{"compound": "SmCuW2O8", "space_group": "P-1", "method": "DFT-HSE06", "remark": "4f levels left out", "theoretical least direct gap [eV]": 2.62, "theoretical band gap with spin-orbit coupling [eV]": 2.54}